Pt6NiIrSi8 (Cm, monoclinic)
functional: PET-OMat-S (machine-learned potential)
bulk modulus: 180 GPa

Al (I4/mmm, tetragonal)
functional: r2SCAN
bulk modulus: 92 GPa
experiment: Al (Fm-3m): bulk modulus = 75.5 GPa (293 K, 99.99% purity)

Ti4Fe8Sn3C (Pm-3m, cubic)
functional: r2SCAN
bulk modulus: 213 GPa

In2TeSe (P3m1)
functional: PET-MAD-S 1.6+D3(BJ) (machine-learned potential)
bulk modulus: 27 GPa

Cd4ZnS3Se2 (R3m)
functional: WC
bulk modulus: 66 GPa

TaNb2V3N6 (P31m, trigonal)
functional: PET-MAD-S 1.6 (machine-learned potential)
bulk modulus: 232 GPa

ordered Ga0.25Al0.75Sb (Pm, monoclinic)
functional: PBEsol
bulk modulus: 53 GPa

In4Ga6ScAlN12 (Cm, monoclinic)
functional: MACE-MPA-0 (machine-learned potential)
bulk modulus: 127 GPa

TiPtSi2 (Pmn21, orthorhombic)
functional: MACE-MPA-0 (machine-learned potential)
bulk modulus: 147 GPa

MgZn2Si3N6 (P31m)
functional: PBE
bulk modulus: 159 GPa

Cd6SeSTe4 (P3, trigonal)
functional: Stillinger-Weber (force field)
bulk modulus: 47 GPa

Zr3Ta4C7 (C2/m, monoclinic)
functional: PET-OMat-S (machine-learned potential)
bulk modulus: 267 GPa